Simulation summary

CSe (Pnma) was studied in HSE06+BSE, where its binding energy of the lowest zero-momentum exciton equals 2.555 eV and its lowest bright exciton energy equals 2.126 eV.
Within G0W0+BSE, SrCF (C2/m) (-1.5% isotropic strain within the (001) plane) is found to have a binding energy of the lowest zero-momentum exciton of 1.475 eV, a lowest bright exciton energy of 5.761 eV and a refractive index at 589 nm including excitonic effects of 1.683.